Calculated properties

Nb₂Ta₂BaO₆ (No. 123) by r2SCAN meta-GGA => shear modulus 131 GPa, Young's modulus 328 GPa
Pr2BiO2 (I4/mmm) by r2SCAN meta-GGA => shear modulus 32 GPa, Young's modulus 84 GPa
Bi₄Mg₅Ba (No. 164) by r2SCAN meta-GGA => shear modulus 17 GPa, Young's modulus 44 GPa